Crystal & Symmetry & Case & Functional & Remark & Result & expt. \\
\hline
Ni-Cu-Sn compound Ni3Cu3Sn2 & Pm & (001)-plane biaxial strain: +3% & GGA-PBEsol & - & density of states within about 0.2 eV of the Fermi level 0.556 states/eV per atom & - \\
ordered In0.8Ga0.2Bi & I-4m2 & with the lattice vectors of In4GaSb5 & r²SCAN+rVV10 & doubtful & density of states within about 0.2 eV of the Fermi level 0.056 states/eV per atom & - \\
Re3B & Cmcm & +2% uniaxial strain along [100], other dimensions held & r²SCAN & - & density of states within about 0.2 eV of the Fermi level 0.556 states/eV per atom; energy relative to the unstrained cell 9.265 meV/atom; uniaxial stress, positive in tension 11.46 GPa & - \\
La-Zr-Co-Au compound LaZrCoAu & Amm2 & - & AM05 & - & density of states within about 0.2 eV of the Fermi level 0.877 states/eV per atom; mean Fermi velocity 3.254 10⁵ m/s & - \\
cubic SrTaO3 & - & - & r²SCAN & - & density of states within about 0.2 eV of the Fermi level 0.229 states/eV per atom & - \\
vanadium gallium germanide (V6GaGe) & Pm-3 & (001)-plane biaxial strain: -1% & GGA-PBEsol & - & density of states within about 0.2 eV of the Fermi level 1.588 states/eV per atom; largest spin moment on one atom 0.000 μB; energy relative to the unstrained cell 0.866 meV/atom; mean in-plane stress, positive in tension -1.616 GPa & - \\
VPtTe4 & P2/m & - & vdW-DF-cx & - & density of states within about 0.2 eV of the Fermi level 0.676 states/eV per atom; spin polarisation near the Fermi level 51.16 %; largest spin moment on one atom 1.638 μB & - \\
L12 Pd3Fe & Pm-3m & - & GGA-PBE & - & density of states within about 0.2 eV of the Fermi level 0.915 states/eV per atom; mean Fermi velocity 2.941 10⁵ m/s; spin polarisation near the Fermi level -50.33 %; largest spin moment on one atom 3.292 μB & ordered moment = 3 μB (for Fe, atomically ordered, neutron diffraction) \\
corundum-type Ti2O3 & R-3c & (0001)-plane biaxial strain: +2% & GFN1-xTB (tight binding) & - & density of states within about 0.2 eV of the Fermi level 1.833 states/eV per atom; energy relative to the unstrained cell 6.378 meV/atom; mean in-plane stress, positive in tension 5.104 GPa & - \\
Ru-Co-Ni-Al compound Ru2CoNiAl4 & Cmmm & (001)-plane biaxial strain: -3% & SCAN & - & density of states within about 0.2 eV of the Fermi level 0.455 states/eV per atom & - \\
Ni3Co3Al2 & P-6m2 & on the lattice of Ir3Co3Al2 & r²SCAN & - & density of states within about 0.2 eV of the Fermi level 0.980 states/eV per atom; spin polarisation near the Fermi level -55.26 %; largest spin moment on one atom 1.758 μB & - \\
ordered Hf0.75Ti0.25N & Pm-3m & (001)-plane biaxial strain: +3% & r²SCAN & - & density of states within about 0.2 eV of the Fermi level 0.392 states/eV per atom; mean in-plane stress, positive in tension 16.35 GPa & - \\
ZrW2MoN4 & P2/m & -3% biaxial strain in the (001) plane, other dimensions held & GGA-PBE & - & density of states within about 0.2 eV of the Fermi level 0.388 states/eV per atom & - \\
zirconium telluride (ZrTe2) & P-3m1 & - & PBE+D3(BJ) & - & density of states within about 0.2 eV of the Fermi level 0.336 states/eV per atom; mean Fermi velocity 5.392 10⁵ m/s & - \\
Hf-Ga compound HfGa & P-6m2 & - & GGA-PBEsol & - & density of states within about 0.2 eV of the Fermi level 1.019 states/eV per atom; mean Fermi velocity 3.959 10⁵ m/s & - \\
Sr2TiRuO6 & I4/m & +1% biaxial strain in the (100) plane & LDA (VWN) & - & density of states within about 0.2 eV of the Fermi level 0.577 states/eV per atom & - \\
Ta-Al compound TaAl & P-6m2 & - & AM05 & - & density of states within about 0.2 eV of the Fermi level 0.484 states/eV per atom; mean Fermi velocity 5.967 10⁵ m/s & - \\
zirconium tungsten silicide (ZrWSi4) & Amm2 & with the lattice vectors of TiWSi4 & GGA-PBE & - & density of states within about 0.2 eV of the Fermi level 0.433 states/eV per atom & - \\
rock-salt TaC & Fm-3m & - & DFT-LDA & - & density of states within about 0.2 eV of the Fermi level 0.326 states/eV per atom; mean Fermi velocity 9.329 10⁵ m/s & - \\
Mn-Fe-Pd compound MnFePd6 & P4/mmm & - & GGA-PBEsol & - & density of states within about 0.2 eV of the Fermi level 0.734 states/eV per atom; spin polarisation near the Fermi level -13.93 %; largest spin moment on one atom 3.925 μB & - \\
hafnium selenide (HfSe2) & P63/mmc & - & rVV10 & doubtful & density of states within about 0.2 eV of the Fermi level 0.156 states/eV per atom & - \\
Cu-Zr compound CuZr & Cm & ε_biax = +3% in the (010) plane, all other strains zero & revPBE & - & density of states within about 0.2 eV of the Fermi level 1.040 states/eV per atom & - \\
TaTiCN & P4/mmm & - & GGA-PBE & - & density of states within about 0.2 eV of the Fermi level 0.352 states/eV per atom; mean Fermi velocity 7.851 10⁵ m/s & - \\
CuPt-ordered InAs0.5Sb0.5 & R3m & (11-20)-plane biaxial strain: +0.8% & GGA-PBEsol & doubtful & density of states within about 0.2 eV of the Fermi level 0.037 states/eV per atom & - \\
Co2SiGe & P4/mmm & +2% uniaxial strain along [110] & vdW-DF2 & - & density of states within about 0.2 eV of the Fermi level 0.716 states/eV per atom; mean Fermi velocity 3.205 10⁵ m/s; spin polarisation near the Fermi level -47.08 %; largest spin moment on one atom 0.612 μB & - \\
hafnium zirconium chromium nitride (HfZrCrN3) & Imm2 & - & GGA-PBEsol & doubtful & density of states within about 0.2 eV of the Fermi level 0.424 states/eV per atom & - \\
WZrS3Se & P3m1 & +2.4% biaxial strain in the (0001) plane, other dimensions held & GFN1-xTB (tight binding) & doubtful: it relaxed to a cell whose proportions differ from the given one's by over 8% & density of states within about 0.2 eV of the Fermi level 0.204 states/eV per atom; energy relative to the unstrained cell 13.26 meV/atom; mean in-plane stress, positive in tension 4.332 GPa & - \\
hafnium vanadium niobium nitride (HfVNbN3) & Imm2 & at 16 gigapascals & GGA-PBE & - & density of states within about 0.2 eV of the Fermi level 0.430 states/eV per atom & - \\
titanium sulfide (TiS) & P63/mmc & +3% [11-20] uniaxial strain & GGA-PBE & doubtful: the average over energy may be far from the value at the Fermi level itself, and can even change the other way & density of states within about 0.2 eV of the Fermi level 0.625 states/eV per atom & - \\
hafnium tantalum nitride (HfTaN2) & P-6m2 & - & GGA-PBE & - & density of states within about 0.2 eV of the Fermi level 0.331 states/eV per atom & - \\
Ag-In-Sn compound AgInSn2 & P-6m2 & -2% [11-20] uniaxial strain & DFT-LDA & doubtful & density of states within about 0.2 eV of the Fermi level 0.423 states/eV per atom; energy relative to the unstrained cell 0.639 meV/atom & - \\
silver indium silicide (AgInSi) & I4mm & - & GGA-PBEsol & - & density of states within about 0.2 eV of the Fermi level 0.405 states/eV per atom; mean Fermi velocity 10.46 10⁵ m/s & - \\